| compound | symmetry | functional | remark | top optical phonon [cm⁻¹] |
|---|---|---|---|---|
| NiAl3 | Pmmm | PET-OMAD-S (machine-learned potential) | without LO-TO splitting | 411 |